Compound & Symmetry & Theory & Total magnetic moment per atom [μ_B/atom] \\
\hline
TiGe2O6 & C2/c & r2SCAN+rVV10 & 0.00 \\
gamma-NiZrH3 & - & r2SCAN meta-GGA & 0.00 \\
Be4AgCu & F-43m & r2SCAN meta-GGA & 0.00 \\
In2La4N & I4/mmm & r2SCAN+rVV10 & 0.00 \\